DFT results

surface reaction CCC(ads) → C2(ads) + C(ads) on aluminum-terminated γ-TiAl(110) | r²SCAN+rVV10//rev-vdW-DF2 (remark: not checked against measurements; the slab's lower magnetic state isn't used) | ΔE of reaction with adsorbates at infinite separation: 0.46 eV
the reaction cyclo[CH2CH2CH2CHCH]* → cyclo[CH2CH2CHCHCH]* + H* on Mo(321) | rev-vdW-DF2 (remark: not checked against measurements) | ΔE of reaction with adsorbates at infinite separation: -0.59 eV